{"formula": "Sc-doped wurtzite GaN with Sc on 25% of cation sites, filling adjacent (0001) planes one after another", "case": "zero stress, Ga₃₆Sc₁₂N₄₈ supercell, homogeneous polarization switching via the layered hexagonal phase", "xc": "DFT-LDA", "remark": "the same calculation in r2SCAN+rVV10 missed its lab check; real films switch at far lower fields", "intrinsic coercive field for forward switching, from the steepest slope of the energy path [MV/cm]": 35.6, "intrinsic coercive field from the maximum slope of the switching path, backward [MV/cm]": 35.6}
{"formula": "bare W(110) surface", "case": "reaction HfCp(NMe2)3 → C11H22HfN3* + H* (by C-H scission; HfCp(NMe2)3 = (cyclopentadienyl)tris(dimethylamido)hafnium) at a full inhibitor layer of benzotriazole (bound by benzotriazole → C6H5N3*; 2.0 per nm²), in-plane cell area 1.48 nm²", "xc": "r²SCAN+rVV10", "remark": "not checked against measurements; an unconfirmed saddle", "transition-state energy relative to the separated reactants [eV]": -0.06, "activation barrier from the adsorbed state [eV]": 1.19, "ΔE_TS, inhibited minus uninhibited surface, each at its best site [eV]": 3.15}
{"formula": "free-standing (111) slab of polar orthorhombic (Pca21) HfO₂ with 5 cation layers", "case": "polar axis [001], coverage of 4 H₂O per 45 Å² on each face, with 1 H⁺ per 45 Å² shifted from the positive face to the negative face", "xc": "one-shot HSE06 on r²SCAN+rVV10 orbitals and geometries", "remark": "not checked against measurements; some molecules are loosely bound and turn easily; sensitive to the arrangement of H; the k-mesh can miss a band edge", "ionization energy (IE) of the surface toward which the polarization points [eV]": 6.94, "ionization potential of the negatively polarized surface [eV]": 5.94}
{"formula": "underdense amorphous InGaZnO₄ of density 5.53 g/cm³", "case": "O atom (bonded to 1 Ga and 2 Zn; 2.54 Å from the defect) at an O vacancy holding one H (charge -1; as H on metal; the missing O was bonded to 1 Ga and 2 Zn; nearest metals Zn at 1.8 Å, Zn at 2.5 Å, Ga at 2.7 Å, Zn at 3.4 Å and Ga at 3.8 Å)", "xc": "LAK on r²SCAN geometries", "remark": "such values missed their lab check; a learned potential made the glass; metals trap two of the electrons, and in HSE06 such forms are almost never as stable as charge +1", "electric quadrupole coupling constant C_Q of the O-17 nucleus [MHz]": 4.20}
{"formula": "reaction Co(iPr-amd)* + H* → Co* + HiPr-amd* on Co/Si-terminated CoSi(100)", "case": "HiPr-amd: N,N'-diisopropylacetamidine, iPr-amd: N,N'-diisopropylacetamidinate", "xc": "r²SCAN+rVV10//rev-vdW-DF2", "remark": "this method puts whole depositions too far uphill; the energy of spin polarization is rev-vdW-DF2's; the slab's lower magnetic state isn't used", "reaction energy relative to isolated adsorbed species, without coadsorbate interactions [eV]": 0.79}
{"formula": "amorphous TiO₂ surface with an OH density of 4.1 nm⁻²", "case": "reaction O-H* + MoO2Br2 → O-MoO2Br* + HBr, in-plane cell area 1.46 nm²", "xc": "r²SCAN+rVV10", "remark": "one patch of a glass that a learned potential made", "product-state length of the newly formed Mo–O bond [Å]": 2.05}
{"formula": "hydroxylated α-cristobalite SiO₂(101) (single silanols, 4.9 OH/nm²)", "case": "O atom (in C5MoO5; bonded to C) of the adsorbed product of the step Mo(CO)6 → Mo(CO)5* + CO, adsorption density 0.61 nm⁻²", "xc": "r²SCAN ΔSCF on r²SCAN+rVV10 geometries", "remark": "its lab check passed, but had no case like this; the product may have lower forms", "O 1s core-electron binding energy (CEBE) from the adsorbate-free substrate's vacuum level on a scale anchored to one measured line [eV]": 538.02, "oxygen 1s core-electron binding energy shift (ΔCEBE) from the same level in the substrate [eV]": 0.05, "O 1s core-level shift excluding final-state screening, relative to the same line of the substrate [eV]": 0.75, "O 1s final-state shift vs. the substrate line [eV]": -0.70}
{"formula": "gaseous MoF5(SMe)", "case": "name: pentafluoro(methanethiolato)molybdenum", "xc": "ωB97X-D3(BJ)", "zero-point energy correction [eV]": 1.419}
{"formula": "the gas-phase ion-pair formation e⁻ + GeH(OH) → Ge(OH)⁺ + H⁻ + e⁻", "xc": "ωB97M-V//ωB97X-D3(BJ)", "remark": "not checked against measurements", "thermochemical threshold at 0 K [eV]": 8.86}
{"formula": "gas-phase dissociative electron attachment e⁻ + Ga(SiMe3)Cl2 → GaCl2⁻ + SiMe3", "xc": "B2GP-PLYP-D3(BJ)//ωB97X-D3(BJ)", "remark": "not checked against measurements", "thermochemical threshold at 0 K [eV]": 0.15}
{"formula": "AlH(CH₃)₂Cl adsorbate on the Al/Rh-terminated RhAl(110) facet", "xc": "rev-vdW-DF2", "remark": "a bond is so stretched that an adsorbate may be little more than its pieces; some starts fell apart, so it may be short-lived", "length of the Al–Cl bond in the adsorbed state [Å]": 2.30}
{"formula": "zincblende Al₀.₇₅Sc₀.₂₅N with 4.17% Lu cation substitution", "case": "zero stress, one Al₃₄Sc₁₂Lu₂N₄₈ special quasirandom structure (SQS)", "xc": "DFT-LDA", "remark": "the same calculation in HSE06 missed its lab check", "calculated energy band gap (counting any defect levels) [eV]": 2.76}
{"formula": "InGaZnO₄:Zr (R3m, 11.1% substitution on the Ga site, [Zr] = 1.4×10²¹ cm⁻³)", "case": "crystalline, Ga and Zn in distinct layers, ordered neutral dopants, lattice constants fixed at pristine r2SCAN values, SOC neglected", "xc": "LAK on r²SCAN geometries", "remark": "the same calculation in HSE06 missed its lab check", "height of the Fermi level above the valence band top [eV]": 3.367, "shift of the absorption edge to higher energy [eV]": 1.399, "electron optical mass [mₑ]": 0.474, "bare plasma frequency ω_p [eV]": 1.99}
{"formula": "indium zinc oxide (amorphous, 1 In per 2 Zn)", "case": "O atom (neighbours Zn at 2.04 Å (which has 4 O), In at 2.06 Å (4 O), In at 2.13 Å (4 O); 1.87 Å from the defect) at an O vacancy (charge +2; the missing O was bonded to 4 In; nearest metals In at 2.1 Å, In at 2.2 Å, In at 2.4 Å, In at 2.8 Å and Zn at 3.0 Å)", "xc": "r2SCAN meta-GGA", "remark": "such values missed their lab check; a learned potential made the glass; includes a lasting rearrangement of the glass", "electric quadrupole coupling constant C_Q of the O-17 nucleus [MHz]": 3.08, "asymmetry parameter η of the electric field gradient tensor": 0.59}
{"formula": "vacancy-compensated Mg-doped Pca2₁ HfO₂, Mg on 3.12% of cation sites and vacancies on 1.56% of O sites", "case": "Hf₃₁MgO₆₃ SQS (one configuration), (001) film, in-plane strain -1% biaxial, single domain, long axis labelled 1, polarization axis labelled 3 with its sense taken from the fluorite parent", "xc": "r²SCAN+rVV10", "remark": "not checked against measurements", "d33,f along the film normal [pm/V]": -2.26}
{"formula": "amorphous SiOCN with 11% H (modelled as Si40O40N18C10H14)", "case": "one CH4 molecule, at one cell's bottleneck, in a ring of 11 Si, 2 C, 2 N and 7 O atoms, centred 2.29 Å from the nearest atom of the undisturbed glass, closest contact H to H 1.88 Å", "xc": "transition-state theory on r²SCAN+rVV10", "remark": "not checked against measurements; the glass is a bond-switching model; uncertain by an order of magnitude or more; a real film may be far more permeable", "log_10 of the 200 °C dilute-gas permeability through that cell, expressed in mol s⁻¹ m⁻¹ Pa⁻¹": -19.5, "log_10 of the 400 °C dilute-gas permeability through that cell, expressed in mol s⁻¹ m⁻¹ Pa⁻¹": -18.1}
{"formula": "alpha-AlF₃ (011̄2), 6-fold coordinated site", "case": "ligand transfer F* + AlCl(CH3)2 → CH3* + AlFCl(CH3), which hands CH3 to a top Al atom (originally bonded to 6 F), 1.92 nm² slab cell", "xc": "transition-state theory on r²SCAN+rVV10", "remark": "this method missed its lab check on barriers; a higher saddle may lie on the way; a lower path may exist; the barrier may be largely the molecule's release from another site; the products lie above the transition state; the saddle may be that of another motion", "log10 of the kinetic constant in s⁻¹ for the adsorbed molecule passing over the barrier at 150 °C": -5.0, "log10 of the kinetic constant in s⁻¹ for the adsorbed molecule passing over the barrier at 250 °C": -1.7, "log10 of the kinetic constant in s⁻¹ for the adsorbed molecule passing over the barrier at 350 °C": 0.5}
{"formula": "Ru(cymene)(chd) adsorbed on Ru(0001)", "case": "chd: 1,3-cyclohexadiene, cymene: p-cymene", "xc": "optB88-vdW//rev-vdW-DF2", "remark": "the same calculation in rev-vdW-DF2 missed its lab check", "adsorption energy E_ads (negative = bound) [eV]": -1.76, "formation energy with Ru(s), CH₄(g) and H₂(g) as reference states [eV]": 14.07}
{"formula": "cubic Rh", "sg": "#225", "case": "free-standing [110] NW (diameter 0.63 nm), 6 atoms per period", "xc": "PBEsol on rescaled r²SCAN geometries", "remark": "functionals differ widely on its moments", "highest atom-resolved magnetic moment [μB]": 0.35, "lowest site magnetic moment (largest moment taken as positive) [μB]": -0.35, "sum of local magnetic moments per 6-atom cell [μB]": 0.00}
{"formula": "cubic diamond (C)", "case": "Mg interstitial (Mgᵢ), in the lowest-energy configuration along its migration path", "xc": "HSE06 hybrid DFT", "remark": "the same calculation in r2SCAN missed its lab check", "isotropic elastic dipole in charge state +2 with the Fermi level at the VBM (positive for lattice expansion) [eV]": 41.1}
{"formula": "SiO₂ etching by aqueous OH⁻ plus N(CH₃)₄⁺ (cluster SiF₃-OSiH₃, Si-O bond broken)", "case": "associative route in 1 M pre-associated etchant with 3 extra explicit solvent waters", "xc": "ωB97M-V/SMD//B3LYP-D4", "remark": "this method missed its lab check", "gas-phase electronic contribution to ΔG‡ at 25 °C [kJ mol⁻¹]": 103.1, "implicit solvation contribution to the free energy barrier at 25 °C [kJ mol⁻¹]": -35.0, "ΔZPE‡ at 25 °C [kJ mol⁻¹]": -5.2, "ΔH_therm contribution to ΔG‡(25 °C) [kJ mol⁻¹]": -7.3, "−TΔS contribution to ΔG‡ at 25 °C [kJ mol⁻¹]": 16.2}
{"formula": "cubic BP", "sg": "#216", "case": "vacancy-type Frank partial dislocation, Burgers vector 1/3⟨111⟩, line along ⟨110⟩, fault plane (111), core structure: 5/7 ring, with every atom fourfold, dipole array with cores 13 Å apart", "xc": "dielectric-dependent r²SCAN hybrid on r²SCAN geometries", "remark": "the same calculation in HSE06 missed its lab check; the cell has little or no gap, so it may not be converged; an electronic state is unsure", "E_HOMO − E_VBM(bulk) over both dislocation cores, with bulk E_g = 2.0 eV [eV]": 0.46, "LUMO energy above the bulk valence-band edge, both cores considered, with a bulk bandgap of 2.0 eV [eV]": 0.97}
{"formula": "tungsten–platinum neutral-atom pair in isolation", "case": "lowest potential curve found, separated-atom asymptote set to zero", "xc": "scalar-relativistic LDA", "remark": "not checked against measurements", "potential energy of interaction with the atoms 0.45 Å apart [eV]": 7581.1, "potential energy of interaction with the atoms 0.5 Å apart [eV]": 5321.7, "potential energy of interaction with the atoms 0.6 Å apart [eV]": 2690.1, "potential energy of interaction with the atoms 0.7 Å apart [eV]": 1469.9, "potential energy of interaction with the atoms 0.8 Å apart [eV]": 837.5, "potential energy of interaction with the atoms 0.9 Å apart [eV]": 490.3}
{"formula": "antipolar orthorhombic (Pbca) HfO2 with Yb on 6.25% of the cation sites and compensating vacancies on 1.56% of the O sites", "case": "stress-free, one quasi-random Hf30Yb2O63 cell", "xc": "r²SCAN+rVV10", "average QTAIM atomic charge of Yb [e]": 2.20, "average QTAIM atomic charge of Hf [e]": 2.73, "average QTAIM atomic charge of O [e]": -1.37}